Calculated properties

When a manganese-on-zinc substitution (Mn(Zn)) (site 1 of 2) in Cd₃ZnS₄ in No. 156 (substituted fraction x = 1/6) is calculated with r2SCAN, the energy of substitution is -0.43 eV. When Ge substituting for Si in Mg2SnSiN4 in I-42m (1 in 5) is calculated with PBEsol, the energy of substitution is 2.31 eV. We ran SevenNet-0 (machine-learned potential) on a cobalt-on-iron substitution (Co(Fe)) in V₄FeGe₃ in No. 15 (substituted fraction x = 1/4) and found that its energy of substitution is -0.02 eV. We ran r2SCAN on Al substituting for Nb in rock-salt NbC in Fm-3m (1 in 27) (remark: doubtful) and found that its energy of substitution is 1.62 eV. We ran PET-OMat-S+D3(BJ) (machine-learned potential) on Bi substituting for Sn in Mg8SiSn3 in Pm-3m (1 in 6) and found that its energy of substitution is 0.30 eV. When a phosphorus-on-antimony substitution (P(Sb)) (next to 1 Al and 3 In) in InAlAsSb in No. 6 (substituted fraction x = 1/6) is calculated with r²SCAN+D3(BJ)-ATM, the energy of substitution is -0.63 eV. When Be replacing Ag in chalcopyrite silver gallium telluride (on 1 of 8 sublattice sites) is calculated with LDA (remark: doubtful: it includes the strain energy of another functional's geometry), the energy of substitution is 0.37 eV. We ran HSE06 on a sulfur-on-tellurium substitution (S(Te)) (next to 1 Bi and 5 Sn) in Sn₄BiTe₅ in No. 87 (substituted fraction x = 1/15) and found that its energy of substitution is -0.09 eV. When a germanium-on-aluminum substitution (Ge(Al)) in Hf₃Rh₂Al₃ in No. 189 (substituted fraction x = 1/9) is calculated with TM (remark: doubtful: it includes the strain energy of another functional's geometry), the energy of substitution is -0.36 eV. When Ge substituting for Ta in TaSi2 in P3112 (1 in 9) is calculated with r2SCAN, the energy of substitution is 4.99 eV. When Al substituting for B (site 3 of 3) in Ti2B3 in C2/c (1 in 30) is calculated with PET-OMat-S (machine-learned potential), the energy of substitution is 3.24 eV. We ran r²SCAN+SOC on a lead-on-indium substitution (Pb(In)) (next to 6 Au and 4 Cu) in Au₃CuIn₂ in No. 99 (substituted fraction x = 1/8) (remark: doubtful: it includes the strain energy of another functional's geometry) and found that its energy of substitution is 0.88 eV. We ran r2SCAN on a palladium-on-ruthenium substitution (Pd(Ru)) in YRuSi in No. 129 (substituted fraction x = 1/8) and found that its energy of substitution is -0.23 eV. We ran r²SCAN+rVV10 on a thallium-on-cadmium substitution (Tl(Cd)) in CdSnO₃ in No. 62 (substituted fraction x = 1/8) (remark: doubtful: it includes the strain energy of another functional's geometry) and found that its energy of substitution is 2.02 eV. We ran vdW-DF2 on In substituting for Mg in Ca2MgPt4Al3 in P-4m2 (1 in 4) (remark: doubtful: it includes the strain energy of another functional's geometry) and found that its energy of substitution is 1.01 eV. When a tantalum-on-hafnium substitution (Ta(Hf)) (site 2 of 2) in Hf₄ZrS₁₀ in No. 164 (substituted fraction x = 1/12) is calculated with rVV10, the energy of substitution is 2.13 eV. When a copper-on-silver substitution (Cu(Ag)) in K₂AuAgO₄ in No. 6 (substituted fraction x = 1/4) is calculated with HSE06, the energy of substitution is -1.51 eV. We ran SOGGA on a zinc-on-silicon substitution (Zn(Si)) (site 1 of 2) in α-Si₃N₄ in No. 159 (substituted fraction x = 1/12) and found that its energy of substitution is 6.57 eV. When a gold-on-gallium substitution (Au(Ga)) in 2H beta-GaSe (substituted fraction x = 1/16) is calculated with r²SCAN+D3(BJ) (remark: doubtful: it includes the strain energy of another functional's geometry), the energy of substitution is 2.21 eV. We ran SevenNet-0 (machine-learned potential) on a silicon-on-aluminum substitution (Si(Al)) in CoAl₂ in No. 123 (substituted fraction x = 1/16) and found that its energy of substitution is -0.03 eV. We ran r2SCAN on a carbon-on-sulfur substitution (C(S)) (site 2 of 2) in Y₆As₂PS₃ in No. 2 (substituted fraction x = 1/9) and found that its energy of substitution is 3.37 eV. When W substituting for Mn in Heusler Co2MnGa in Fm-3m (1 in 8) is calculated with BEEF-vdW, the energy of substitution is 0.23 eV. We ran SevenNet-l3i5 (machine-learned potential) on a zinc-on-silver substitution (Zn(Ag)) in Ni₃AgCu₂Sn₂ in No. 115 (substituted fraction x = 1/4) and found that its energy of substitution is -0.31 eV. When an antimony-on-zinc substitution (Sb(Zn)) (site 4 of 4) in HgZn₂Te₃ in No. 6 (substituted fraction x = 1/8) is calculated with HSE06 (remark: doubtful), the energy of substitution is 3.04 eV.